Simulation summary

second transition state in the aqueous cleavage of the In-N bond of In(OH)F(H2O)-NHIn(OH)2(H2O) (a cluster model of InN) by H2O2 (keeping its O-O bond), 3 further explicit waters, etchant at 1 mol/L, a path on which the metal first binds the new group; at this point: In-N breaks and H transfer / ωB97M-V/SMD//B3LYP-D4 / In-N WBO (bond to leaving group): 0.11 / IAO net charge q(In) of the central atom: 1.58 e / partial charge on the leaving nitrogen from intrinsic atomic orbital analysis: -1.02 e